Calculated properties

[RPBE//r²SCAN+rVV10] α-cristobalite SiO2(101) with 4.9 single silanols per nm², etch step (*O)TiF3 + HF(g) + H2O(g) → *OH + H2O(g) + TiF4(g) (HF breaking the last Ti-O back bond, with H2O as the proton's relay; once the site has reacted with 2 HF; Ti in place of the reacting Si atom; the site also has a dative bond to *OH), 1.63 nm² cell (remark: r2SCAN+rVV10 missed its lab check on barriers; a higher saddle may lie on the way; the saddle covers only a later part of the step): barrier height ΔE‡ above the adsorbed pre-reaction complex = 1.24 eV, TS energy relative to isolated reactants = 0.42 eV, maximum energy increase from any state to any later state along the reaction path, counting desorption = 1.24 eV